Simulation summary

L21 AgAuZn2 (110) by r2SCAN -> γ_surf 0.95 J m-2
cadmium orthosilicate (111) in Fddd, #70 by HSE06, as a correction to r²SCAN -> HSE06 electron affinity 3.06 eV, IP (HSE06) 6.27 eV
Ba2BiGa11O20 (001) in Cm, #8 by r2SCAN (remark: may be polar) -> γ_surf 1.28 J m-2
Zr15TcO32 in P1 by r2SCAN -> incompressibility 206 GPa
hexagonal C40 titanium disilicide, dilute-limit Bi incorporation by r2SCAN -> heat of solution of bismuth on the silicon sublattice 2.19 eV, Si-site substitutional solution enthalpy of Bi at solute saturation 2.19 eV, Bi_Si defect relaxation volume ΔV_rel 14.2 Å^3, binding energy E_bind of the Bi–vacancy pair (Bi on the Si sublattice) 1.02 eV
CaBe8Cd7Ge16P32 in I-4, (103) surface by r2SCAN (remark: may be polar) -> γ_surf 0.81 J m-2
CaY3 in P-6m2 by r²SCAN+rVV10 -> elongation of the equilibrium crystal habit 1, equilibrium morphology flatness 1.11, Wulff area ratio A_{hkl}/A_total for the dominant form 40 %, weighted surface energy γ̄ (Wulff shape) 0.951 J m-2, formation energy of a 5-nanometer particle 0.303 eV/atom, sphericity of the Wulff shape 0.95
Sr15InGe16O48 in Fmm2, #42 by r²SCANh -> heat of formation -2.38 eV/atom
pyroxene-type BiGaO3 by r²SCAN+rVV10 -> crystallographic density Dx 7.93 g/cm^3, energy above the convex hull of competing phases 16 meV atom⁻¹, E_coh 4.57 eV/atom
NpPd8 (301) in I4/mmm, #139 by r2SCAN -> adsorption energy of the undissociated H2S molecule with the r²SCAN meta-GGA -0.75 eV
MnFeSi in P3m1, (11-20) surface by RPBE -> RPBE E_ads(H2O, molecular) -0.27 eV
KI in Fm-3m by r2SCAN -> heat of formation -1.71 eV/atom; vs experimental value: formation enthalpy = -327.5 kJ/mol (298 K)
Ti2Cr2C3 in C2/m, #12 by r2SCAN -> rigidity modulus 138 GPa, Young's modulus E 335 GPa
inverse spinel nickel gallate (001) in Imma, #74 by r²SCAN+U (remark: may be polar) -> γ_surf 1.91 J m-2
CaIrO3-type Al2O3 in Cmcm by r²SCAN+rVV10 -> electron density-of-states effective mass 0.38 m_e, m*_DOS,h 2.49 m_e, minimum CB to CB+1 separation ΔE_min around the CBM 2.04 eV, electron effective mass in the lightest direction 0.34 m_e, electron effective mass in the heaviest direction 0.42 m_e, absolute CBM offset between spin channels 0.00 eV
Th2C2S in C2/c, #15 by r2SCAN -> incompressibility 108 GPa
YRu (110) in Pm-3m, #221 by r2SCAN -> γ_surf 1.69 J m-2
FeCu3Al4 in P4/mmm by r2SCAN -> rms group velocity of electrons at the Fermi energy 7.55 10⁵ m/s, a-axis plasma frequency 5.53 eV, Drude plasma frequency for E ∥ b 5.53 eV, plasma energy along the c direction 2.41 eV
Ti6PtBi in Pm-3, #200 by r2SCAN -> rigidity modulus 71 GPa, Young's modulus E 182 GPa
La3Ni3Sn4 in I-43d, #220 by r2SCAN -> incompressibility 75 GPa
BeCdSn2As4 in I-4, #82 by HSE06 -> theoretical bandgap 0.79 eV
Na2Ca3Cl8 in R-3m, #166 by r2SCAN -> crystallographic density Dx 2.03 g/cm^3, E_coh 3.97 eV/atom
Cu2InGaTe2Se2 in C2, #5 by HSE06 with spin-orbit coupling -> HSE06 direct–fundamental gap difference including SOC 0.00 eV, spin–orbit lowering of the HSE06 gap Eg 0.17 eV
Mg18Zn8WO27 (01-12) in R-3m, #166 by r2SCAN -> γ_surf 0.86 J m-2